tricopper germanide (space group Pm-3m) / DFT (r2SCAN) / electronic density of states near the Fermi level (within about 0.2 eV): 0.302 states/eV per atom / Fermi velocity averaged over the Fermi surface: 10.18 10⁵ m/s / direction-averaged ωp: 8.436 eV / bulk resistivity × MFP, directional mean: 7.481 10⁻¹⁶ Ω m²
intermetallic Pd7Zn (space group Fm-3m) / hybrid DFT (HSE06) / electronic density of states near the Fermi level (within about 0.2 eV): 1.057 states/eV per atom
Ga4P3Bi (space group R3m) / DFT (r2SCAN) / electronic density of states near the Fermi level (within about 0.2 eV): 0.104 states/eV per atom
orthorhombic tungsten monophosphide, biaxially strained by +3% in the (001) plane / hybrid DFT (HSE06) / electronic density of states near the Fermi level (within about 0.2 eV): 0.286 states/eV per atom / strain energy Es: 26.52 meV per atom / mean in-plane stress (negative in compression): 9.468 GPa
NbRh2Al3 (space group P4/mmm), -2% biaxial strain in the (001) plane / DFT (PBEsol) / electronic density of states near the Fermi level (within about 0.2 eV): 0.411 states/eV per atom / strain energy Es: 10.41 meV per atom / mean in-plane stress (negative in compression): -5.528 GPa
intermetallic MgZrPdAg (space group F-43m) / mBEEF / electronic density of states near the Fermi level (within about 0.2 eV): 0.710 states/eV per atom / Fermi velocity averaged over the Fermi surface: 4.456 10⁵ m/s
intermetallic BaPt2Zn2 (space group I4/mmm), under +3.38% shear between [100] and [001] / HISS / electronic density of states near the Fermi level (within about 0.2 eV): 0.256 states/eV per atom / strain energy Es: 2.958 meV per atom / σ_shear: 1.299 GPa
intermetallic NbZrAg (space group I4mm), using the HfZrAg cell parameters / DFT-LDA / electronic density of states near the Fermi level (within about 0.2 eV): 1.351 states/eV per atom / Fermi velocity averaged over the Fermi surface: 2.630 10⁵ m/s
TiPSe (space group Immm) / WC / electronic density of states near the Fermi level (within about 0.2 eV): 0.170 states/eV per atom
Pt5Cu (space group P-62m) / hybrid DFT (HSE06) / electronic density of states near the Fermi level (within about 0.2 eV): 1.194 states/eV per atom
TaNbAu2 (space group P4/mmm) / HSE12s (remark: doubtful) / electronic density of states near the Fermi level (within about 0.2 eV): 0.507 states/eV per atom / Fermi velocity averaged over the Fermi surface: 5.647 10⁵ m/s
intermetallic HfTaAl4 (space group F-43m), using the HfZrAl4 cell parameters / hybrid DFT (HSE06) / electronic density of states near the Fermi level (within about 0.2 eV): 0.413 states/eV per atom
In3BNSb3 (space group R3m) / AM05 / electronic density of states near the Fermi level (within about 0.2 eV): 0.283 states/eV per atom
intermetallic La3In2 (space group I4/mmm) / r2SCAN+SOC / electronic density of states near the Fermi level (within about 0.2 eV): 1.245 states/eV per atom
intermetallic Ta3W2 (space group I4/mmm) / hybrid DFT (HSE06) / electronic density of states near the Fermi level (within about 0.2 eV): 0.748 states/eV per atom
intermetallic La3ZnIn2 (space group P4/mmm), ε_biax = +2.25% in the (001) plane, all other strains zero / r2SCAN+SOC / electronic density of states near the Fermi level (within about 0.2 eV): 0.842 states/eV per atom / strain energy Es: 9.458 meV per atom / mean in-plane stress (negative in compression): 2.165 GPa
LaAgSi (lanthanum silver silicide) (space group I41md), using the LaZnSi cell parameters / HSE03 / electronic density of states near the Fermi level (within about 0.2 eV): 0.622 states/eV per atom
intermetallic W3Rh5 (space group Amm2) / HSE12 (remark: doubtful: the average over energy may be far from the value at the Fermi level itself, and can even change the other way) / electronic density of states near the Fermi level (within about 0.2 eV): 0.460 states/eV per atom
NaO2F2 (space group C2/m) / WC / electronic density of states near the Fermi level (within about 0.2 eV): 0.417 states/eV per atom
intermetallic LuCoIn5 (space group P4/mmm) / AM05 / electronic density of states near the Fermi level (within about 0.2 eV): 0.360 states/eV per atom
Cs2KCdF6 (space group C2/m) / DFT (r2SCAN) (remark: doubtful) / electronic density of states near the Fermi level (within about 0.2 eV): 0.929 states/eV per atom / G_Hill: 14.84 GPa / modulus of elasticity (Hill average): 38.99 GPa / Poisson's ratio from the Hill-averaged bulk and shear moduli: 0.314 / longitudinal wave speed cL in a polycrystal: 3.522 km s⁻¹ / transverse elastic wave velocity in the polycrystal: 1.836 km s⁻¹
D022 VNi3 (space group I4/mmm), -0.75% biaxial strain in the (001) plane / hybrid DFT (HSE06) / electronic density of states near the Fermi level (within about 0.2 eV): 0.357 states/eV per atom / Fermi velocity averaged over the Fermi surface: 4.569 10⁵ m/s / strain energy Es: 1.342 meV per atom / mean in-plane stress (negative in compression): -2.741 GPa
HfTiNbN3 (hafnium titanium niobium nitride) (space group I4mm), at 3 GPa / DFT (PBEsol) / electronic density of states near the Fermi level (within about 0.2 eV): 0.380 states/eV per atom
ScMo5 (space group C2/m), -1.5% biaxial strain in the (001) plane / r2SCAN+SOC / electronic density of states near the Fermi level (within about 0.2 eV): 0.665 states/eV per atom / strain energy Es: 9.290 meV per atom / mean in-plane stress (negative in compression): -6.205 GPa